Computed values

Within PBE+D3(BJ), Zn₃Mg₂S₅ (112̄0) [R3m, No. 160] (7.7-Å-thick slab) is found to have an ionization potential of 6.17 eV.

Within PBE, ZnCdS₂ (112̄0) [P3m1, No. 156] (7.9-Å-thick slab) is found to have an ionization potential of 6.14 eV.

Measurements on InSb (F-43m) find an ionisation energy of 4.77 eV (photothreshold). Within PBE, wurtzite InSb (112̄0) (11.4-Å-thick slab) is found to have an ionization potential of 4.62 eV.

Within HSEsol, a Sb-for-Se substitution in a sheet of In₂SeS (11.1% Sb-doped) (remark: doubtful: the k-mesh, or the interpolation on it, may be too coarse) is found to have an ionization potential of 6.21 eV.